Computed values

Within r2SCAN+U, NpCdCsI₆ (C2, monoclinic) is found to have an E_hull of 31 meV atom⁻¹ and a mass per unit volume of 4.38 g/cm³.
Zn₄Ag₂Ti (Cmmm, orthorhombic) was studied in DFT-r2SCAN, where its formation energy equals -0.07 eV/atom.
Within DFT-r2SCAN, AlGa₂Ba₂ (C2/m, monoclinic) is found to have an interband ε_2 at 3 eV of 15 and an interband ε_2 at 5 eV of 4.3.
MgSmCsTe₃ (Cmcm, orthorhombic) was studied in r2SCAN+rVV10, where its conduction-band effective mass along a equals 0.27 m_e, its conduction-band effective mass along c equals 0.91 m_e and its electron effective mass along [010] equals 1.6 m_e.
Within r2SCAN + SOC, PtNi₂V (I4̄m2, tetragonal) is found to have a MAE density of 0.21 MJ/m³ and a MCA energy of 0.065 meV per magnetic atom.
Within r2SCAN + SOC, BaSe₂ (I4₁/amd, tetragonal) is found to have a spin splitting ΔE_VB of 0.00 meV, a k-linear spin-splitting coefficient of the valence band of 0.00 eV Å, a conduction-electron spin splitting of 0.00 meV and a spin-splitting strength α in the conduction band of 0.00 eV Å.
PaTl₂I₄Br₂ (C2/m, monoclinic) was studied in r2SCAN+rVV10, where its Pa–Br nearest-neighbor distance equals 2.77 Å, its Pa–I nearest-neighbor distance equals 3.03 Å and its Tl–Br nearest-neighbor distance equals 3.39 Å.
NiMgCaH₄ (P2₁3, cubic) was studied in DFT-r2SCAN, where its avg. Bader vol. (Ca) equals 14.2 Å³, its avg. Bader vol. (Mg) equals 6.0 Å³, its avg. Bader vol. (Ni) equals 17.7 Å³ and its avg. Bader vol. (H) equals 9.3 Å³.
AmLiS₂ (R3̄m, rhombohedral) was studied in DFT-r2SCAN, where its americium site moment equals 5.87 μB and its sulfur site moment equals -0.13 μB.
ZnPtTi₂ (I4/mmm, tetragonal) was studied in DFT-r2SCAN, where its unscreened Drude plasma energy equals 5.32 eV, its lowest bulk plasmon energy equals 13.51 eV, its −ε′/ε″ (633 nm) equals 0.29, its absorptance averaged over the solar spectrum in the opaque limit equals 39 %, its T_lum (film thickness 10 nm) equals 31 % and its spectral width of the hyperbolic regime equals 0.00 eV.
Y3Co2Si2 (Pbcm) was studied in DFT-r2SCAN, where its Co–Si nearest-neighbor distance equals 2.36 Å, its Y–Co nearest-neighbor distance equals 2.73 Å and its Y–Si nearest-neighbor distance equals 2.86 Å.
FeSrN₂ (P1̄, triclinic) was studied in DFT-r2SCAN, where its formation energy equals -0.57 eV/atom.
Within r2SCAN+U, K2NaUBr6 (P21/c) is found to have a U–Br nearest-neighbor distance of 2.92 Å, a Na–Br nearest-neighbor distance of 2.95 Å and a K–Br nearest-neighbor distance of 3.30 Å.
SnBa₃S₄ (Pm3̄m, cubic) was studied in r2SCAN+rVV10 shifted to the HSE06 gap, where its 589 nm absorption coefficient due to k-conserving transitions equals 14 per μm and its ideal solar cell efficiency for a 0.5 μm thick absorber with direct absorption only equals 31.7 %.
Ga₃CoLa (I4mm, tetragonal) was studied in DFT-r2SCAN, where its slope of ln(magnetic moment) vs. ln(volume) equals 1.15 and its bulk modulus equals 84.9 GPa.
TiEu₂O₅ (Pnma, orthorhombic) was studied in DFT-r2SCAN, where its avg. Bader charge (Eu) equals 2.10 e, its avg. Bader charge (Ti) equals 2.27 e and its avg. Bader charge (O) equals -1.29 e.
Within DFT-r2SCAN, AlAgY₂ (P4/mmm, tetragonal) is found to have a V/N of 24.0 Å^3/atom.
AgK₂Sb (Cmcm, orthorhombic) was studied in r2SCAN + SOC, where its spin splitting ΔE_VB equals 0.00 meV, its k-linear spin-splitting coefficient of the valence band equals 0.00 eV Å, its conduction-electron spin splitting equals 0.00 meV and its spin-splitting strength α in the conduction band equals 0.00 eV Å.
Within DFT-r2SCAN, AgCu₃Ca₃ (C2/m, monoclinic) is found to have a V/N of 22.4 Å^3/atom.
Within r2SCAN+rVV10, K₂As₃ (Fmmm, orthorhombic) is found to have an avg. Bader charge (K) of 0.78 e and an avg. Bader charge (As) of -0.52 e.
ScKCs₂As₂ (Ibam, orthorhombic) was studied in r2SCAN+rVV10, where its V/N equals 35.8 Å^3/atom.
KBSe₃ (Cc, monoclinic) was studied in r2SCAN+rVV10, where its magnitude of the B quadrupole coupling constant equals 0.303 MHz and its highest B NQR frequency equals 0.158 MHz.
Within r2SCAN shifted to the HSE06 gap, Th₂CdN₂Se₂ (P4₂/nmc, tetragonal) is found to have a RI at 589 nm (polarization ⊥ c) of 2.94 and a refractive index along the c axis at 589 nm of 2.87.
Within r2SCAN+rVV10 shifted to the HSE06 gap, CsRb2CdCl5 (I4/mcm) is found to have a refractive index extrapolated to infinite wavelength of 1.65, an ε_∞ of 2.72, a refractive index at 589 nm of 1.67, a birefringence in the long-wavelength limit of 0.013, a birefringence at 589 nm of 0.014 and an Abbe number V_d of 44.
Pa₂Cs₂S₅ (Cmce, orthorhombic) was studied in r2SCAN+rVV10, where its V/N equals 27.3 Å^3/atom.
Within DFT-r2SCAN, the 119Sn nuclear gamma resonance (NGR) spectrum of Sn₂InRh₃Y₃ (Amm2, orthorhombic) is found to have a Sn Mössbauer shift δ (w.r.t. CaSnO₃ or SnO₂) of 1.70 mm/s, a Sn Mössbauer ΔE_Q of 0.43 mm/s, an electric field gradient V_zz at Sn of -4.91 ×10²¹ V/m² and a η_Q(Sn) of 0.65.
ZnPtSr₂ (P2₁/m, monoclinic) was studied in DFT-r2SCAN, where its reflectivity at 450 nm equals 41 %, its reflectivity at 550 nm equals 52 %, its reflectivity at 633 nm equals 48 % and its reflectivity at 650 nm equals 47 %.
Within DFT-r2SCAN, GaHf₂Ge₃ (Amm2, orthorhombic) is found to have an unscreened Drude plasma energy of 4.21 eV, a lowest unscreened intraband plasma energy over electric-field directions of 3.20 eV, a lowest bulk plasmon energy of 18.19 eV, an absorptance averaged over the solar spectrum in the opaque limit of 44 %, a T_lum (film thickness 10 nm) of 17 % and a spectral width of the hyperbolic regime of 0.00 eV.
SrNiZn (P-6m2) was studied in DFT-r2SCAN, where its V/N equals 22.2 Å^3/atom.
Zn₁₁RuZr (C2/m, monoclinic) was studied in DFT-r2SCAN, where its distance between nearest zinc atoms equals 2.51 Å, its Ru–Zn nearest-neighbor distance equals 2.54 Å and its Zr–Zn nearest-neighbor distance equals 3.03 Å.
Within DFT-r2SCAN, Cu₄Bi₅S₁₀ (C2/m, monoclinic) is found to have a Bi 6s electron count per atom (filled states) of 1.9, a centroid of the occupied Bi 6s PDOS (E_F = 0) of -10.56 eV, a Bi 6p electron count per atom (filled states) of 2.2, a Cu 3d electron count per atom (filled states) of 9.7, a centroid of the occupied Cu 3d PDOS (E_F = 0) of -1.93 eV and a S 3p electron count per atom (filled states) of 4.7.
CaZnAl (R-3m) was studied in DFT-r2SCAN, where its electric field gradient V_zz at Zn equals 1.15 ×10²¹ V/m², its η_Q(Zn) equals 0.71, its magnitude of the Zn quadrupole coupling constant equals 3.39 MHz and its highest Zn NQR frequency equals 0.941 MHz.